DFT results

When TaPbAsO$_{6}$ (P312) is calculated with MACE-MPA-0 (machine-learned potential), the bulk modulus is 91 GPa. We ran CHGNet 0.3.0 (machine-learned potential) on SbTaO$_{4}$ (Cmmm) and found that its bulk modulus is 160 GPa. When YScAlN3 (P3m1) is calculated with PET-OMat-S (machine-learned potential), the bulk modulus is 186 GPa. We ran SevenNet-0 (machine-learned potential) on Nb2TiO6 (P-3m1) and found that its bulk modulus is 202 GPa. When fluorite titania (Fm$\bar{3}$m) is calculated with SevenNet-l3i5 (machine-learned potential), the bulk modulus is 255 GPa. Measurements on TiO2 (phase not stated) find a bulk modulus of 215 GPa. When full-Heusler SnCo$_{2}$Ti is calculated with DFT (PBE), the bulk modulus is 166 GPa. We ran DFT (PBE) on metallic rhodium and found that its bulk modulus is 257 GPa. When Rh (Fm-3m) is measured, the bulk modulus is 270.5 GPa (fcc). We ran PET-MAD-S 1.6+D3(BJ) (machine-learned potential) on ordered In$_{0.5}$Ga$_{0.5}$Se (R3m) and found that its bulk modulus is 31 GPa. When YPdSn (F-43m) is calculated with MACE-MPA-0 (machine-learned potential), the bulk modulus is 66 GPa. When rock salt yttrium mononitride is calculated with PET-OMAD-S (machine-learned potential), the bulk modulus is 157 GPa. We ran DFT (PBE) on cubic PbTiO3 (Pm-3m) and found that its bulk modulus is 174 GPa. In experiments on PbTiO3 (tetragonal perovskite, P4mm), the bulk modulus is 88 GPa (single crystal, Brillouin light scattering). When In2BNAs2 (P3m1) is calculated with PET-MAD-S 1.6 (machine-learned potential), the bulk modulus is 81 GPa. We ran DFT (PBE) on rutile ruthenium oxide and found that its bulk modulus is 256 GPa. When it is measured, the bulk modulus is 270 GPa. We ran PET-OMat-S (machine-learned potential) on MoHfN$_{2}$ (P$\bar{3}$m1) (P-3m1 order with 8% unlike pairs) and found that its bulk modulus is 273 GPa. When Mg6SSe5 (R3) is calculated with DFT (r2SCAN), the bulk modulus is 51 GPa. We ran MACE-MPA-0+D3(BJ) (machine-learned potential) on ordered HfS$_{0.5}$Se$_{1.5}$ (P3m1) and found that its bulk modulus is 34 GPa.